Simulation summary

The Si(Hf)–F(O) pair in ordered Hf₀.₅Zr₀.₅O₂ (Pc) (polar orthorhombic phase, Hf and Zr in alternate (001) planes, charge 0, spin 1/2, on the O site with 2 Hf and 1 Zr at a mean 2.11 Å, about C1 symmetry, nucleus: O with 1 Hf at 2.09 Å and 2 Zr at 2.09 to 2.17 Å, 2.53 Å from the atom with the most spin) was studied in HSE06 (remark: this charge is never the stable one), where its integrated p spin density inside the atomic PAW sphere equals 0.019 electrons.